Computed values

Q: What does GGA-PBE give for NiGa2O4 (space group R3m, #160)?
A: The cell parameter a is 5.942 Å and the c-axis lattice parameter is 14.57 Å.